DFT results

MACE-MPA-0 (machine-learned potential) predicts that trigonal CdHg5Te6 [#157] has an energy of formation of -0.2 eV/atom.
r²SCAN gives 8H-ZnS [#186] (+1.5% [0001] uniaxial strain) a calculated smallest direct gap of 2.637 eV. Experiment gives unstrained ZnS (8H, P63mc) a band gap of 3.83 eV.
GGA-PBE predicts that a sheet of ordered PbS0.5Se0.5 (in-plane uniaxial ε = -2%, ⊥ shortest lattice translation) (remark: without LO-TO splitting) has a top optical phonon of 235 cm-1.
WC gives a sheet of PbHgSe2 (in-plane strain: +0.75%, biaxial) (remark: doubtful: the gap is so narrow that the bands may be inverted) a hole mass (harmonic mean over directions) of 0.066 m_e.